Simulation summary

Calculations on Ca2PF [Pmmn] (at 600 K) with DFT (r2SCAN) yield a frequency below which heat is carried (50%) of 94 cm-1 and a frequency below which heat is carried (90%) of 219 cm-1.

With r²SCAN+U, we obtain for bonshtedtite (Na$_{3}$Fe(CO$_{3}$)(PO$_{4}$)) a theoretical least direct gap of 3.48 eV.

With DFT (r2SCAN), we obtain for BaYSi4N7 [P63mc] (remark: signs depend on the cell's orientation) a piezoelectric stress coefficient (e15) of -0.15 C/m², a piezoelectric stress coefficient (e31) of -0.21 C/m² and a piezoelectric stress coefficient (e33) of 0.16 C/m².

Calculations on Ba$_{4}$Ti$_{3}$O$_{10}$ [No. 42] (absolute temperature 300 K) with DFT (r2SCAN) yield a frequency below which heat is carried (50%) of 54 cm-1 and a frequency below which heat is carried (90%) of 276 cm-1.